First-principles data

NiAl (space group Pm-3m), randomly placed Nb atoms on Al sites, 6.1 per 100 lattice sites, or 12% of the Al sites, begun with parallel moments by LDA on PBEsol geometries → mean size of an atom's magnetic moment 0.00 μB, largest size of an atom's magnetic moment 0.00 μB